First-principles data

We ran DFT (PBEsol) on Bi substituting for Cd in trigonal SnAl2CdO6 in P-3m1, #164 (1-in-4 replacement) and found that its energy of substitution is -1.0 eV.
We ran HSE06 hybrid DFT on orthorhombic LiS in Fmmm, #69 and found that its calculated band gap is 2.5 eV.
We ran r2SCAN meta-GGA on tetragonal InAu2Zr3 in P4/mmm, #123 and found that its lattice parameter along the a axis is 3.129 Å, its cell length c is 12.45 Å, its volumetric mass density is 10.66 g/cm³, its ⟨d_NN⟩ is 3.001 Å and its closest atom–atom distance is 2.972 Å.
We ran HSE06 hybrid DFT on hexagonal Al3MnY3Si2 in P-62m, #189 (remark: not the ground state) and found that its magnetization M is 0.3 μB per atom.